First-principles data

[r2SCAN] amorphous quaternary In-Ga-Zn-O oxide, In:Ga:Zn = 3:2:1 by atom count (remark: a learned potential made the glass; sensitive to soft modes): ionic part of the static dielectric constant = 10.2
[r2SCAN] In-Sb-O in the amorphous phase, cation composition In:Sb = 5:1 (remark: a learned potential made the glass; not checked against measurements; sensitive to soft modes): ionic part of the static dielectric constant = 12.4
[r2SCAN] In-Ga-O in the amorphous phase, cation composition In:Ga = 3:1 (remark: a learned potential made the glass; sensitive to soft modes): ionic part of the static dielectric constant = 11.1
[r2SCAN] amorphous In-Sn-Zn oxide (In:Sn:Zn = 3:1:2) (remark: a learned potential made the glass; not checked against measurements; sensitive to soft modes): ionic part of the static dielectric constant = 10.7